Calculated properties

| compound | symmetry | system | theory | remark | result |
|---|---|---|---|---|---|
| NbWSe4 | P-3m1 | -1.6% biaxial strain in the (0001) plane | rev-vdW-DF2 | - | average DOS within approximately ±0.4 eV of the Fermi level 0.429 states/eV per atom; total energy per atom referenced to zero strain 7.364 meV/atom; average in-plane stress (tensile positive) -3.431 GPa |
| Sr₂TiNbO₆ | P4/mmm | - | DFT-r2SCAN | - | E_form -3.29 eV/atom |
| ScYO₃ | R3c | uniaxial [0001] strain of -2.25%, laterally clamped | mBJ | - | hole conductivity effective mass (directional harmonic mean) 1.911 mₑ |
| PbGe₄S₅ | I4/mmm | - | PET-OMat-S (machine-learned potential) | without LO-TO splitting | maximum zone-center phonon frequency (no LO-TO splitting) 285 cm⁻¹ |